Simulation summary

N at the grain boundary of a Σ5 (001) twist bicrystal of fcc Ir, interstitial, 2.71 solute atoms/nm² by LAK + Landauer transport (remark: the same calculation in r2SCAN missed its lab check on pure metals' clean boundaries; may not be converged) → ΔγGB (specific resistance change from the clean GB) -0.030 fΩ m², resistance-area product 0.593 fΩ m², average electron reflection coefficient 54.2 %, Landauer G/A 0.9129 ×10¹⁵ S/m²
Co at the Σ19 symmetric tilt GB in fcc Cu with boundary plane (331) and tilt axis [1-10], substitutional at Cu site, 3.59 solute atoms/nm² by LDA + Landauer transport (remark: the same calculation in r2SCAN missed its lab check on pure metals' clean boundaries; the solute hardly binds there; the solute's site lies off the boundary plane; what a magnetic solute adds depends strongly on the functional; may not be converged) → ΔγGB (specific resistance change from the clean GB) 0.154 fΩ m², resistance-area product 0.400 fΩ m², average electron reflection coefficient 31.7 %, Landauer G/A 0.7914 ×10¹⁵ S/m²